First-principles data

Compound	Symmetry	Theory	Result
Pb2TeBr2	P-3m1	HSE06 hybrid DFT	calculated energy band gap 2.24 eV
Rb₃CdF₅	P4/mmm	r2SCAN meta-GGA	density 4.16 g/cc; ΔE vs. competing phases 17 meV atom⁻¹; cohesive energy 3.63 eV/atom